Computed values

crystal & space group & functional & result \\
\hline
AlFe$_{3}$Er$_{2}$ & R$\bar{3}$m & r2SCAN+DMFT at 600 K with a fixed double counting & resistivity change with the assumed scattering rate scaled by 0.1 16 %; paramagnetic DMFT electronic thermal conductivity at 600 K 13.7 W/m-K \\
Sc12Co6Al & Im-3 & DFT-r2SCAN & G 41 GPa; elastic modulus (E) 104 GPa \\